Calculations on Sr2WO5 (C2) with DFT-r2SCAN yield a bulk modulus K of 63 GPa.